Calculated properties

crystal  space group  theory  hole conductivity effective mass (directional harmonic mean) [m0]  VRH shear modulus G [GPa]  E_VRH [GPa]  maximum zone-centre vibrational frequency of the computational cell [cm-1]  energy of mixing ΔE_mix (reference states: AgAlTe2 and AgAlSe2, both in space group I-42d) [meV per atom]  Poisson's ratio (Voigt–Reuss–Hill average)
ordered AgAlTe0.5Se1.5  C2  GGA-PBEsol  0.283  17.84  48.54  348.0  9.233  0.360